First-principles data

According to PET-OMAD-S (machine-learned potential), NbTa₂VC₄ (Pmm2) has a shear modulus (VRH average) of 159.1 GPa, a VRH Young's modulus of 403.6 GPa, a polycrystalline Poisson's ratio ν (Hill average) of 0.269, a polycrystalline longitudinal elastic wave velocity v_l of 6.777 km s⁻¹, a S-wave velocity of the polycrystalline material of 3.811 km s⁻¹ and a Debye temperature (elastic) of 576.6 K.
At the DFT-PBE level, PbSi₅C₆ (P3m1) (under biaxial strain of +1.6% in the (101̄0) plane) (remark: doubtful: the gap is so narrow that the bands may be crossed or inverted) shows a computed smallest direct gap of 0.707 eV.